thermal ALD of Ir on Ir(111) from Ir(CH2CHCH2)(CO)3, then CH3CH2I, then H2, doses: 10 Pa for 2 s then 100 Pa for 10 s then 100 Pa for 10 s, with 5 s purges by a mean-field microkinetic model on rev-vdW-DF2 (worse than guessing on published processes) (remark: this model missed its lab check; the model has no sink for the precursor's carbon, so any that stays limits growth; by-products leave only because the model's crowding weakens their binding; self-limited growth, with solid C favoured; growth that counts as self-limited may still rise with the dose) => net Ir gain per ALD cycle at a substrate temperature of 200 °C 7.2 atoms/nm²